Formula, Symmetry, System, Theory, Static relative permittivity
monoclinic RbKS5, #8, at 1.5 GPa, DFT (PBEsol), 6.4
Sn2O3, P21/c, -0.75% biaxial strain in the (001) plane, r2SCAN meta-GGA, 17.3